Task: estimate the r2SCAN+rVV10 result for a (0001)-oriented Sn2SbSe6 surface (space group P-31m).
Answer: work function 5.6 eV